Formula, Case, Theory, Remark, "HOMO energy relative to the polar Pca2_1 phase, anion-aligned [eV]", "Anion-aligned conduction band edge, with the polar Pca21 phase's conduction band edge as zero [eV]"
HfO₂ in the orthorhombic Pbcn structure with 12.5% In and 12.5% Ta substitution on the cation sublattice, "unstressed, disorder represented by a single Hf₂₄In₄Ta₄O₆₄ quasirandom cell", HSE06 on r2SCAN+rVV10 geometries, not checked against measurements, -0.31, 0.02
Ge-doped orthorhombic Pbcn Hf₀.₅Zr₀.₅O₂ with 18.8% of cation sites doped, "unstressed, disorder represented by a single Hf₁₃Zr₁₃Ge₆O₆₄ quasirandom cell", HSE06 on r2SCAN+rVV10 geometries, not checked against measurements; the polar phase is strongly distorted, -0.06, 0.33
antipolar orthorhombic (Pbca) HfO2 with Mo on 12.5% of the cation sites and compensating vacancies on 6.25% of the cation sites, "stress-free, one quasi-random Hf26Mo4O64 cell", HSE06 on r2SCAN+rVV10 geometries, not checked against measurements, -0.02, -0.61
"P42/nmc-phase ZrO₂ with 6.25% Y cation substitution, charge-compensated by vacancies on 1.56% of O sites, plus uncompensated vacancies on another 3.12% of O sites", "unstressed, disorder represented by a single Zr₃₀Y₂O₆₁ quasirandom cell", HSE06 on r2SCAN+rVV10 geometries, not checked against measurements, 0.04, 0.22
monoclinic P21/c Hf₀.₅Zr₀.₅O₂ with 12.5% cation-site Er doping and 3.12% of O sites vacant for charge compensation, "unstressed, disorder represented by a single Hf₁₄Zr₁₄Er₄O₆₂ quasirandom cell", HSE06 on r2SCAN+rVV10 geometries, not checked against measurements; 4f levels left out, -0.03, -0.20
antipolar orthorhombic (Pbca) Hf0.5Zr0.5O2 with Al on 12.5% of the cation sites and F on 6.25% of the anion sites, "stress-free, one quasi-random Hf14Zr14Al4O60F4 cell", HSE06 on r2SCAN+rVV10 geometries, not checked against measurements; a more distorted form of the stress-free polar phase is lower, 0.10, -0.08
"yttrium and tantalum co-doped ZrO₂, monoclinic P21/c polymorph, 3.12% and 3.12% of cation sites respectively", "unstressed, disorder represented by a single Zr₃₀YTaO₆₄ quasirandom cell", HSE06 on r2SCAN+rVV10 geometries, not checked against measurements, -0.01, -0.13
"aluminum and tantalum co-doped Hf₀.₅Zr₀.₅O₂, monoclinic P21/c polymorph, 12.5% and 12.5% of cation sites respectively", "unstressed, disorder represented by a single Hf₁₂Zr₁₂Al₄Ta₄O₆₄ quasirandom cell", HSE06 on r2SCAN+rVV10 geometries, not checked against measurements, 0.01, -0.25
"aluminum and tantalum co-doped tetragonal-phase Hf₀.₅Zr₀.₅O₂ (P42/nmc), at 3.12% and 3.12% of cation sites, respectively", "unstressed, disorder represented by a single Hf₁₅Zr₁₅AlTaO₆₄ quasirandom cell", HSE06 on r2SCAN+rVV10 geometries, not checked against measurements, -0.18, 0.16
"monoclinic (P21/c) ZrO2 with La on 12.5% of the cation sites and compensating vacancies on 3.12% of the O sites, with the dopants filling adjacent cation planes in turn, normal to the polar phase's a axis", "stress-free, Zr28La4O62 cell", HSE06 on r2SCAN+rVV10 geometries, not checked against measurements; a more distorted form of the stress-free polar phase is lower, -0.13, -0.43
t-phase ZrO₂ (P42/nmc) with 12.5% Sb (cation-site basis) and 3.12% compensating O vacancies (O-site basis), "unstressed, disorder represented by a single Zr₂₈Sb₄O₆₂ quasirandom cell", HSE06 on r2SCAN+rVV10 geometries, "not checked against measurements; the tetragonal cell is distorted, and is tetragonal only on average", -0.01, 0.48
monoclinic P21/c HfO₂ with 12.5% cation-site Al doping and 3.12% of O sites vacant for charge compensation, "unstressed, disorder represented by a single Hf₂₈Al₄O₆₂ quasirandom cell", HSE06 on r2SCAN+rVV10 geometries, not checked against measurements; a more distorted form of the stress-free polar phase is lower, 0.03, 0.07
P42/nmc-phase ZrO₂ whose cation sites are 3.12% La and whose anion sites are 1.56% F, "unstressed, disorder represented by a single Zr₃₁LaO₆₃F quasirandom cell", HSE06 on r2SCAN+rVV10 geometries, not checked against measurements, -0.12, 0.00
monoclinic P21/c Hf₀.₅Zr₀.₅O₂ with 18.8% cation-site Al doping and 4.69% of O sites vacant for charge compensation, "unstressed, disorder represented by a single Hf₁₃Zr₁₃Al₆O₆₁ quasirandom cell", HSE06 on r2SCAN+rVV10 geometries, not checked against measurements, 0.01, -0.01
Zr-doped antipolar orthorhombic Pbca HfO₂ with 25% of the cation sites occupied by Zr, "unstressed, disorder represented by a single Hf₂₄Zr₈O₆₄ quasirandom cell", HSE06 on r2SCAN+rVV10 geometries, not checked against measurements, -0.12, -0.16
tetragonal (P42/nmc) ZrO2 with Cd on 3.12% of the cation sites and compensating vacancies on 1.56% of the O sites, "stress-free, one quasi-random Zr31CdO63 cell", HSE06 on r2SCAN+rVV10 geometries, not checked against measurements, -0.05, 0.45
tetragonal (P42/nmc) HfO2 with Si on 3.12% of the cation sites and uncompensated vacancies on 3.12% of the O sites, "stress-free, one quasi-random Hf31SiO62 cell", HSE06 on r2SCAN+rVV10 geometries, not checked against measurements, -0.41, -0.06
Ce-doped orthorhombic Pbcn HfO₂ with 6.25% of cation sites doped, "unstressed, disorder represented by a single Hf₃₀Ce₂O₆₄ quasirandom cell", HSE06 on r2SCAN+rVV10 geometries, not checked against measurements, -0.33, -0.13
Si-substituted ZrO₂ in the antipolar orthorhombic Pbca structure (6.25% of cation sites) with uncompensated vacancies on 3.12% of the O sublattice, "unstressed, disorder represented by a single Zr₃₀Si₂O₆₂ quasirandom cell", HSE06 on r2SCAN+rVV10 geometries, not checked against measurements, -0.07, -0.24
Te-doped antipolar orthorhombic Pbca Hf₀.₅Zr₀.₅O₂ with 12.5% of the cation sites occupied by Te, "unstressed, disorder represented by a single Hf₁₄Zr₁₄Te₄O₆₄ quasirandom cell", HSE06 on r2SCAN+rVV10 geometries, not checked against measurements, 0.05, -0.11
Ge-doped tetragonal Hf₀.₂₅Zr₀.₇₅O₂ (P42/nmc) with 6.25% of the cation sites substituted, "unstressed, disorder represented by a single Zr₂₃Hf₇Ge₂O₆₄ quasirandom cell", HSE06 on r2SCAN+rVV10 geometries, not checked against measurements, -0.09, 0.29
monoclinic (P21/c) HfO2 with Si on 6.25% of the cation sites, "stress-free, one quasi-random Hf30Si2O64 cell", HSE06 on r2SCAN+rVV10 geometries, not checked against measurements, 0.02, -0.20
Ti-doped tetragonal Hf₀.₅Zr₀.₅O₂ (P42/nmc) with 9.38% of the cation sites substituted, "unstressed, disorder represented by a single Zr₁₅Hf₁₄Ti₃O₆₄ quasirandom cell", HSE06 on r2SCAN+rVV10 geometries, not checked against measurements, -0.14, 0.22
antipolar orthorhombic HfO₂ (Pbca) with 3.12% of the cations replaced by La and 1.56% of the anions by F, "unstressed, disorder represented by a single Hf₃₁LaO₆₃F quasirandom cell", HSE06 on r2SCAN+rVV10 geometries, not checked against measurements, -0.04, -0.17